r2SCAN+rVV10 run on orthorhombic dipotassium sulfide (010) surface [Pnma, orthorhombic], atoms: as cut finished: ionisation potential from a semi-local functional = 4.33 eV, E_vac − E_CBM (semilocal DFT) = 1.41 eV
hybrid DFT (HSE06) run on rhombohedral lanthanum aluminum titanium oxide (La7Al5Ti3O24) [R3, rhombohedral] finished: calculated VBM–CBM gap = 4.81 eV
r2SCAN+rVV10 run on monoclinic B5C6N5 [Cm, monoclinic] finished: signed distance to the hull of all other phases (positive above) = 35 meV per atom, atomisation energy per atom = 7.20 eV atom⁻¹, electronic density of states at the Fermi level N(EF) = 0.03 per eV per atom
a fit to the RPA's screening (on r2SCAN's bands) run on Zn4Ga3Al5O16 [R32] finished: inverse range of the dielectric screening = 1.44 Å⁻¹
DFT (r2SCAN) run on hexagonal tantalum tungsten nitride (Ta2WN3) [P-62m, hexagonal] finished: elastic shear modulus = 151 GPa, Young's modulus E = 394 GPa
r2SCAN+rVV10 run on rock-salt LaTe [Fm-3m], (100) surface finished: surface energy = 0.57 J/m²
HSE06, as a correction to r2SCAN+rVV10 run on monoclinic Li2TiSnO2(AsO4)2 (001) surface [P2_1/m, monoclinic], against: Si (remark: from the mean of two faces 0.6 eV apart; about 1.2 eV more on a face of like energy) finished: HSE06 ionisation potential (IP) = 7.85 eV, depth of the HSE06 conduction band minimum below the vacuum level = 3.11 eV
DFT (r2SCAN) run on Zr4N5H [I4] finished: density = 6.11 g/cm^3, signed distance to the hull of all other phases (positive above) = 19 meV per atom, atomisation energy per atom = 6.56 eV atom⁻¹, electronic density of states at the Fermi level N(EF) = 0.18 per eV per atom